Simulation summary

LDA predicts that TaTi3CN3 [P-6m2] (remark: doubtful: it includes the strain energy of another functional's geometry) has an energy of formation of -1.73 eV/atom.

LDA gives MoRu₃Ge₂ [P4/mmm] an elastic constant C33 of 414.3 GPa, an elastic constant C44 of 104.7 GPa, a Poisson's ratio (Hill average) of 0.320, a longitudinal speed of sound in a polycrystal of 6.271 km/s, a transverse speed of sound in a polycrystal of 3.226 km/s and an elastic Debye temperature of 450.9 K.

PET-MAD-S 1.6 (machine-learned potential) gives TiNb₂TaC₄ [Pmmm] a bulk modulus of 241 GPa.

MACE-MPA-0 (machine-learned potential) gives delafossite LaCuO₂ (+2% [112̄0] uniaxial strain) an energy relative to the unstrained cell of 2.594 meV/atom and a uniaxial stress, positive in tension of 2.254 GPa.

r²SCAN+rVV10 predicts that Ca₂La₂Ru [P4/mmm] has an energy of formation of -0.11 eV/atom.

r²SCAN-L predicts that Ti₅Pd [P4/mmm] has a volume of 16.7 Å³/atom.

HSE06 gives Cd₂HgZnTe₂SeS [Pmm2] a volume of 29.5 Å³/atom.

OFR2 predicts that Ni2CuGa [P4/mmm] (+6.75% shear strain between [110] and [001]) has a theoretical band gap of 0.00 eV.